bare Ru(0001), reaction [C2H3N3]* + Ru(tmm)(CO)3 → [C2H3N3]Ru(tmm)(CO)2* + CO (Ru(tmm)(CO)3 = tricarbonyl(trimethylenemethane)ruthenium) at a full inhibitor layer of 1,2,4-triazole (bound by triazole → C2H3N3*; 3.8 per nm²), less one molecule per cell,, 1.57 nm² cell by optB88-vdW//r2SCAN+rVV10 (remark: not checked against measurements; other bonds change too) -> E(separated products) − E(separated reactants) -0.98 eV